PBE0-D3(BJ)/SMD//B3LYP-D4 with no outer waters run on reaction of [Ge(OH)₆]²⁻ with H₂O₂ in water to give [Ge(HO₂)(OH)₅]²⁻ and H₂O, ligand, in any protonation state: peroxide (remark: not checked against measurements, and ωB97M-V/SMD's mean absolute error on binding constants is 8.1 log units) finished: log K value for the reaction at 25 °C = 4.1
optB88-vdW//r2SCAN+rVV10 run on NH₂/NH-terminated amorphous Si₃N₄ (4.3 NH₂/nm², 4.3 NH/nm²), (cyclopentadienyl)tris(dimethylamido)hafnium adsorbed, in-plane cell area 1.16 nm² (remark: not checked against measurements; a lower, reacted state exists; one patch of a glass that a learned potential made; the slab has a lower form) finished: molecular adsorption energy, E(surface + molecule) − E(surface) − E(molecule) = -1.28 eV
DFT-LDA run on anatase-type TiO₂–ZrO₂ superlattice with (100) stacking, 1 and 1 cation planes in turn, stress-free, space group P21/m, the ideal anatase cell's axes (remark: the same calculation in r2SCAN+rVV10 missed its lab check) finished: ω_soft (E ∥ a) = 161 cm-1, frequency of the b-polarised soft phonon = 50 cm-1, wavenumber of the soft transverse optical phonon polarised along c = 283 cm-1, proportion of the ionic dielectric response along a arising from the soft phonon = 0.18, soft-mode dielectric strength normalised to the sum over all polar phonons (E ∥ b) = 0.23, Δε_soft/ε_ion along c = 0.12
r2SCAN+rVV10 on rescaled PBEsol geometries run on WSi2, step along [1-11] on the (110) surface, C11b structure, unreconstructed, one layer high, from the vicinal (2 1 -1) surface with terraces 5.9 Å wide, second lowest-energy edge termination in PBEsol at midway chemical potentials, whose least coordinated atom is Si with 5 neighbours, with 1 more Si atom per period than the crystal and its terraces would have (remark: such dipoles came out smaller than the few measured ones) finished: step-induced dipole moment μ per edge repeat (μ > 0 lowers the work function) = -0.667 D